Within r²SCAN, a V_O–H pair near the orthorhombic Hf₀.₅Zr₀.₅O₂(100)/amorphous SiO₂ heterointerface (5.7 Å from interface 1 on the amorphous SiO₂ side) (remark: one site in one model; includes a wider rearrangement of the stack; not checked against measurements) is found to have a binding energy (positive if bound) relative to interstitial H 2.8 Å into the amorphous SiO2 (Fermi level at mid-gap of orthorhombic Hf0.5Zr0.5O2) of 0.42 eV.